Computed values

Calculations on Cs₆Pb₅InBr₁₈ (P1̄) with r2SCAN+rVV10 yield a density ρ of 4.82 g/cm³, an energy above the convex hull of competing phases of 27 meV/atom and an atomization energy per atom of 3.11 eV atom⁻¹.
Calculations on BiZn₆InSn₄O₆ (Pm) with r2SCAN+rVV10 yield a density ρ of 6.97 g/cm³, an energy above the convex hull of competing phases of 138 meV/atom, an atomization energy per atom of 3.55 eV atom⁻¹ and a DOS(E_F) of 0.20 per eV per atom.
Calculations on K₂Ni₃C₁₄Te₄ (P6/m) with r2SCAN meta-GGA yield a density ρ of 3.85 g/cm³, an energy above the convex hull of competing phases of 20 meV/atom, an atomization energy per atom of 5.90 eV atom⁻¹ and a DOS(E_F) of 0.09 per eV per atom.
With r2SCAN meta-GGA, we obtain for Li₂CaBr₄ (C2/m) a density ρ of 3.32 g/cm³ and an atomization energy per atom of 3.47 eV atom⁻¹.
Calculations on CuHgBeGaTe₄ (I4̄) with r2SCAN meta-GGA yield a density ρ of 6.36 g/cm³ and an atomization energy per atom of 2.81 eV atom⁻¹.
Experimentally, Ti3O5 (monoclinic, C2/m) has a cohesive energy of 6.5978 eV per atom (0 K). Experimentally, Ti3O5 (β) has a density of 4.29 g/cm³. Calculations on Ti3O5 (C2/m) with r2SCAN meta-GGA yield a density ρ of 4.36 g/cm³, an energy above the convex hull of competing phases of 22 meV/atom, an atomization energy per atom of 6.74 eV atom⁻¹ and a DOS(E_F) of 0.37 per eV per atom.
With DFT (PBEsol), we obtain for La32RuSb23 (I-4) a density ρ of 7.00 g/cm³, an energy above the convex hull of competing phases of 10 meV/atom and a DOS(E_F) of 1.05 per eV per atom.
With r2SCAN meta-GGA, we obtain for LaPaO₄ (R3̄m) a density ρ of 8.49 g/cm³, an energy above the convex hull of competing phases of -140 meV/atom and an atomization energy per atom of 7.57 eV atom⁻¹.
Calculations on SrPtC₄ (P6/mmm) with r2SCAN meta-GGA yield a density ρ of 6.00 g/cm³, an energy above the convex hull of competing phases of 68 meV/atom, an atomization energy per atom of 6.57 eV atom⁻¹ and a DOS(E_F) of 0.39 per eV per atom.
With r2SCAN+rVV10, we obtain for CaAgSF (Pccm) a density ρ of 4.86 g/cm³ and an atomization energy per atom of 4.59 eV atom⁻¹.
With r2SCAN meta-GGA, we obtain for SrTcO3 (Pnma) a density ρ of 6.27 g/cm³, an energy above the convex hull of competing phases of -61 meV/atom and an atomization energy per atom of 5.74 eV atom⁻¹.
Calculations on Rb₂SnTe₃ (P1̄) with r2SCAN+rVV10 yield a density ρ of 4.38 g/cm³, an energy above the convex hull of competing phases of 21 meV/atom and an atomization energy per atom of 2.93 eV atom⁻¹.
With r2SCAN meta-GGA, we obtain for Li₂AuSc₂O₄Cl (R3̄m) a density ρ of 5.30 g/cm³, an energy above the convex hull of competing phases of 80 meV/atom and an atomization energy per atom of 5.35 eV atom⁻¹.
Calculations on Y₃Ni (Cmcm) with r2SCAN meta-GGA yield a density ρ of 5.02 g/cm³, an energy above the convex hull of competing phases of 25 meV/atom, an atomization energy per atom of 4.43 eV atom⁻¹ and a DOS(E_F) of 0.98 per eV per atom.
Measurements on CuGeO3 (Pmma) find a density of 5.11 g/cm³. With r2SCAN+U+rVV10, we obtain for copper metagermanate (P2₁/m) a density ρ of 5.25 g/cm³ and an energy above the convex hull of competing phases of 45 meV/atom.
With r2SCAN meta-GGA, we obtain for ErPt₂ Laves phase a density ρ of 16.88 g/cm³, an energy above the convex hull of competing phases of 58 meV/atom and a DOS(E_F) of 0.53 per eV per atom.
Calculations on AcZr₃₅ (P6̄m2) with r2SCAN meta-GGA yield a density ρ of 6.61 g/cm³, an energy above the convex hull of competing phases of 49 meV/atom, an atomization energy per atom of 5.58 eV atom⁻¹ and a DOS(E_F) of 0.80 per eV per atom.
With r2SCAN meta-GGA, we obtain for Pd3Pt3Pb2Si (P-62m) a density ρ of 14.46 g/cm³, an energy above the convex hull of competing phases of 78 meV/atom, an atomization energy per atom of 4.79 eV atom⁻¹ and a DOS(E_F) of 0.21 per eV per atom.
Calculations on Co₃Ni₄Ga₅ (P3̄m1) with r2SCAN meta-GGA yield a density ρ of 8.90 g/cm³, an energy above the convex hull of competing phases of 49 meV/atom, an atomization energy per atom of 4.18 eV atom⁻¹ and a DOS(E_F) of 0.51 per eV per atom.
With r2SCAN meta-GGA, we obtain for Co₇Ga (Fm3̄m) a density ρ of 8.96 g/cm³, an energy above the convex hull of competing phases of 50 meV/atom, an atomization energy per atom of 4.49 eV atom⁻¹ and a DOS(E_F) of 0.78 per eV per atom.
With r2SCAN meta-GGA, we obtain for Ti₄Mn₄Si₇ (I4/mmm) a density ρ of 5.04 g/cm³, an energy above the convex hull of competing phases of 18 meV/atom, an atomization energy per atom of 4.87 eV atom⁻¹ and a DOS(E_F) of 0.53 per eV per atom.
Measurements on SiO2 (hexagonal) find a density of 2650 kg/m³ (298 K). Measurements on SiO2 (phase not stated) find a cohesive energy of 433 kcal/mol. Calculations on silicon(IV) oxide (C2/m) (NSP calculation) with r2SCAN+rVV10 yield a density ρ of 2.42 g/cm³ and an atomization energy per atom of 6.52 eV atom⁻¹.
With DFT (PBEsol), we obtain for LiTiV₂N₄ (Cmmm) a density ρ of 5.23 g/cm³, an energy above the convex hull of competing phases of 69 meV/atom and a DOS(E_F) of 0.43 per eV per atom.
In experiments on Ag2WO4 (high-temperature, Pnn2), the density is 7.88 g/cm³. Calculations on disilver tungstate (P2₁/c) (NSP calculation) with r2SCAN meta-GGA yield a density ρ of 8.12 g/cm³ and an atomization energy per atom of 4.99 eV atom⁻¹.
With r2SCAN meta-GGA, we obtain for SnVO2 (R-3m) a density ρ of 6.19 g/cm³, an energy above the convex hull of competing phases of 133 meV/atom, an atomization energy per atom of 5.29 eV atom⁻¹ and a DOS(E_F) of 0.19 per eV per atom.
Calculations on Y₂MgAs₂Te (P4/nmm) with r2SCAN meta-GGA yield a density ρ of 5.26 g/cm³, an energy above the convex hull of competing phases of 43 meV/atom, an atomization energy per atom of 4.52 eV atom⁻¹ and a DOS(E_F) of 0.03 per eV per atom.
With r2SCAN meta-GGA, we obtain for Ca₇MoO₇ (P4/nmm) a density ρ of 3.87 g/cm³, an energy above the convex hull of competing phases of 70 meV/atom and an atomization energy per atom of 5.61 eV atom⁻¹.
With r2SCAN meta-GGA, we obtain for NaHfTi₂N₄ (R3m) a density ρ of 6.64 g/cm³, an energy above the convex hull of competing phases of 66 meV/atom, an atomization energy per atom of 6.10 eV atom⁻¹ and a DOS(E_F) of 0.30 per eV per atom.
Calculations on GaSn₂Bi (I4̄2d) with r2SCAN+rVV10 yield a density ρ of 6.42 g/cm³, an energy above the convex hull of competing phases of 50 meV/atom, an atomization energy per atom of 3.05 eV atom⁻¹ and a DOS(E_F) of 0.09 per eV per atom.
With r2SCAN meta-GGA, we obtain for CuPd7S8 (P-4) a density ρ of 6.39 g/cm³, an energy above the convex hull of competing phases of 23 meV/atom, an atomization energy per atom of 3.94 eV atom⁻¹ and a DOS(E_F) of 0.14 per eV per atom.
With r2SCAN meta-GGA, we obtain for Pd₇Au (Fm3̄m) a density ρ of 12.79 g/cm³, an energy above the convex hull of competing phases of 5 meV/atom, an atomization energy per atom of 4.03 eV atom⁻¹ and a DOS(E_F) of 1.21 per eV per atom.
Calculations on KIn(SH)₄ (I4̄) with r2SCAN+rVV10 yield a density ρ of 2.32 g/cm³, an energy above the convex hull of competing phases of 3 meV/atom and an atomization energy per atom of 3.09 eV atom⁻¹.